Simulation summary

•Si≡O3 defect near the SiO2/Si(110) interface, 4.3 Å into the amorphous SiO2 from interface 2, total charge 0, reaction: Si• + HCl → Si-Cl + H / LC-ωPBE (remark: one path at one site in one model; the path dips below its end; not checked against measurements) / ΔEFS vs. DB⁰ + HCl(g): -0.04 eV